First-principles data

Compound & Symmetry & Case & Method & Electron affinity (EA) [eV] & experiment \\
\hline
rutile hafnium(IV) oxide & - & (001) surface, 9.6 Å slab & HSE06@PBE & 1.73 & HfO2 (phase not stated): electron affinity = 2.5 eV \\
ordered Al0.25Ga0.75N & Cm, no. 8 & (010) surface, 4.7 Å slab & LDA & 4.28 & - \\
InAl2As3 & P3m1, no. 156 & (11-20) surface, 4.1 Å slab & HSE06@PBE & 3.39 & - \\
TiGe2O6 & C2, no. 5 & (001) surface, 17.3 Å slab & LDA & 5.04 & - \\